First-principles data

Rb₂TiCl₄Br₂ (100) (No. 139), 10.7 Å thick | r2SCAN meta-GGA | surface energy per unit area: 0.11 J/m^2
CaZnW₂O₈ (calcium zinc tungsten oxide) (No. 82) | HSE06 hybrid DFT | formation energy from the elements: -2.22 eV/atom
Ni2VPO7 (Cm) | PBEsol+DMFT | largest screened d-shell local moment in the paramagnetic phase: 1.881 μ_B | maximum equal-time d-shell moment: 1.915 μ_B
Ba2MgZn3Si4 (P-4m2) | PET-OMAD-S (machine-learned potential) | formation energy from the elements: -0.31 eV/atom
paraelectric antimony sulphoiodide, Hg_Sb, 1 of 8 replaced | r2SCAN+D3(BJ) | a: 8.680 Å | b lattice parameter: 4.013 Å | c: 10.42 Å | mean dopant–neighbour distance over the 3 closest atoms: 2.722 Å | relative change in volume per atom: 0.153 %
intermetallic Y₂CuAl₃ (010) (No. 8), 11.1 Å thick | DFT (PBEsol) | surface energy per unit area: 1.47 J/m^2
MgRu₂Ge₂ (magnesium ruthenium germanide) (No. 127), neutral Ru_Mg, 30-atom cell, μi = μi(pure element) | DFT (PBEsol) | E_f: 0.65 eV
Zr₂TaTe₆ (zirconium tantalum telluride) (No. 12) | rev-vdW-DF2 | formation energy from the elements: -0.69 eV/atom